Computed values

Within PBEsol (partly with r2SCAN force constants) + T-matrix and Boltzmann transport, a Mg_C center in diamond (C) (charge state +1, 3 unpaired electrons, free-carrier scattering neglected) (remark: the same calculation in r2SCAN missed its lab check on dopants that give free carriers; leaves out scattering by the defect's spin or reorientation; from a small supercell, whose images affect the defect strongly) is found to have a lattice thermal conductivity (LTC) with 1 × 10^17 defects/cm^3 at T = 300 K of 2300 W/m·K, a lattice component of the thermal conductivity at 300 K with 1 × 10¹⁸ defects per cm³ of 2160 W/m·K, a lattice thermal conductivity κl (300 K, 1e19 defects/cm³) of 1560 W/m·K and a lattice contribution to the thermal conductivity at 300 K with 1 × 10²⁰ defects per cm³ of 622 W/m·K.
Within HSE06 (partly with r2SCAN force constants) + T-matrix and Boltzmann transport, a B_i center in zinc blende SiC (charge state +1, free-carrier scattering neglected) (remark: the same calculation in r2SCAN missed its lab check on dopants that give free carriers; the defect's scattering is probably a little low; may not be converged in the phonon mesh; from a small supercell, whose images affect the defect strongly) is found to have a lattice thermal conductivity (LTC) with 1 × 10^17 defects/cm^3 at T = 300 K of 540 W/m·K, a lattice component of the thermal conductivity at 300 K with 1 × 10¹⁸ defects per cm³ of 534 W/m·K, a lattice thermal conductivity κl (300 K, 1e19 defects/cm³) of 482 W/m·K, a lattice contribution to the thermal conductivity at 300 K with 1 × 10²⁰ defects per cm³ of 317 W/m·K and a kL (300 K, defect conc. 1e21 cm⁻³) of 159 W/m·K.
Within r2SCAN + T-matrix and Boltzmann transport, a Ni_Ga center in β-Ga2O3 (octahedral Ga site, charge -1, 2 unpaired electrons, no free-carrier scattering, averaged over directions) (remark: this method missed its lab check on dopants that give free carriers; the defect's scattering is probably a little low; leaves out scattering by the defect's spin or reorientation) is found to have a lattice thermal conductivity (LTC) with 1 × 10^17 defects/cm^3 at T = 300 K of 18.7 W/m·K, a lattice component of the thermal conductivity at 300 K with 1 × 10¹⁸ defects per cm³ of 18.7 W/m·K, a lattice thermal conductivity κl (300 K, 1e19 defects/cm³) of 18.7 W/m·K, a lattice contribution to the thermal conductivity at 300 K with 1 × 10²⁰ defects per cm³ of 18.2 W/m·K and a kL (300 K, defect conc. 1e21 cm⁻³) of 15.1 W/m·K.
Within HSE06 (partly with r2SCAN force constants) + T-matrix and Boltzmann transport, an O_N center in AlN (defect charge -1, O in a relaxed off-site position, scattering by free carriers excluded, 1e20 defects per cm³, mean over crystal directions) (remark: the same calculation in r2SCAN missed its lab check on dopants that give free carriers; the defect's scattering is probably a little low) is found to have a κL (300 K, boundary MFP 20 nm) of 28.1 W/m·K, a κL (300 K, boundary MFP 100 nm) of 57.2 W/m·K and a κL (300 K, boundary MFP 1000 nm) of 86.1 W/m·K.
A Hf_Al center in sapphire (Al2O3) (charge state +1, free-carrier scattering neglected, defect concentration 1 × 10²⁰ cm⁻³, directionally averaged) was studied in r2SCAN + T-matrix and Boltzmann transport (remark: this method missed its lab check on dopants that give free carriers; may not be converged in the phonon mesh), where its lattice thermal conductivity at 300 K with defect scattering from the mass difference only equals 28.0 W/m·K.
Within HSE06 (partly with r2SCAN force constants) + T-matrix and Boltzmann transport, Rh on Ga's site in wurtzite GaN in P63mc (charge +2, no free-carrier scattering, 1e20 defects/cm³, averaged over directions) (remark: the same calculation in r2SCAN missed its lab check on dopants that give free carriers; the defect's scattering is probably a little low; from a small supercell, whose images affect the defect strongly) is found to have a κL (300 K, defect IFC perturbation only) of 159 W/m·K.
The oxygen monovacancy (V_O) in rhombohedral GaInZnO4 in R3m (ordered configuration, Zn1In3-coordinated O site, defect charge +2, 1×10²⁰ defects per cm³, scattering by free carriers not included) was studied in r2SCAN + T-matrix and Boltzmann transport (remark: this method missed its lab check on dopants that give free carriers; the defect's scattering is probably a little low; the real, disordered material conducts heat much less well; a lower structure may have been missed; this charge state may not be the stable one), where its lattice thermal conductivity perpendicular to the c axis at 300 K equals 21.7 W/m·K and its lattice thermal conductivity along the c axis at 300 K equals 16.6 W/m·K.